DFT results

Calculations on KCrCl3 (Pm-3m) with PBEsol yield a density of states within about 0.2 eV of the Fermi level of 0.152 states/eV per atom, a spin polarisation near the Fermi level of 100 % and a largest spin moment on one atom of 3.627 μB.
With PET-MAD-S 1.6 (machine-learned potential), we obtain for Co3 Li2 O8 Ta1 (R-3m, No. 166) (-1% axial strain in the [0001] direction) a volume of 10 Å³/atom.
With PBE, we obtain for Nb3 O8 Ti1 (C2/m, No. 12) (-1.5% biaxial strain parallel to (001)) a lattice constant a of 9.569 Å, a lattice constant b of 5.865 Å, a lattice constant c of 4.943 Å, a density of 5.443 g/cm³, a mean distance to the nearest neighbour of 2.019 Å and a shortest distance from Ti to its first shell of neighbours of 2.011 Å.
With RPBE, we obtain for Cr1 Mo1 Te6 (Fm-3m, No. 225) a density of states within about 0.2 eV of the Fermi level of 1.292 states/eV per atom, a spin polarisation near the Fermi level of 13.50 % and a largest spin moment on one atom of 2.543 μB.
Calculations on Ni2AuIn2 (P3m1) with r²SCAN (remark: doubtful: it includes the strain energy of another functional's geometry) yield an energy of formation of -0.2 eV/atom.
Calculations on a 2D sheet of Mo1 Se2 (strained +2.25% along both in-plane axes) with LDA yield a calculated smallest direct gap of 1.230 eV.
With LDA, we obtain for a 2D sheet of Ni3 Te8 V1 (strained +0.75% along both in-plane axes) a work function of 4.7 eV.
Calculations on Ir1 O4 Ti1 (Cmmm, No. 65) (-1% axial strain in the [001] direction) with PBEsol yield a longest distance from Ti to its first shell of neighbours of 1.974 Å and a mean transverse strain of 0.347 %.
With LDA, we obtain for L11 PtCu (R-3m) (-1% uniaxial strain along [0001]) a volume of 13 Å³/atom.
Measurements on Fe1 Li1 O4 P1 (olivine, Pnma) find a density of 3.6 g/cm³ (theoretical (X-ray) density). With PBE, we obtain for Fe1 Li1 O4 P1 (Fdd2, No. 43) (magnetic ordering: ferromagnetic) a lattice constant a of 5.674 Å, a lattice constant b of 11.26 Å, a lattice constant c of 9.366 Å, a density of 3.503 g/cm³ and a mean distance to the nearest neighbour of 1.704 Å.
With PBE, we obtain for Au1 Ga1 O1 Te1 (R3m, No. 160) (external pressure of 2 GPa) (remark: doubtful) a mean Fermi velocity of 8.569 10⁵ m/s.
With PBEsol, we obtain for Si4 Ta1 Ti1 Zr2 (Pm, No. 6) a density of states within about 0.2 eV of the Fermi level of 0.429 states/eV per atom.